DFT results

Within r²SCAN, an O atom (bonded to 3 In and 1 Zn; 3.81 Å from the defect) at interstitial H (charge +1; as a hydroxyl; nearest metals In at 2.8 Å, Zn at 2.9 Å, In at 3.0 Å, Zn at 3.0 Å and In at 3.1 Å) in amorphous InGaZnO4 of low density (5.24 g/cm³) (remark: not checked against measurements; a learned potential made the glass; includes a lasting rearrangement of the glass; without the cell's charged background, about 0.2 eV higher per unit of positive charge; with the core hole its sign may differ) is found to have an initial-state O 1s binding-energy shift (relative to its element's mean in the defect-free film) of -0.55 eV and an initial-state O 1s binding-energy shift (relative to the same atom without the defect) of -0.32 eV.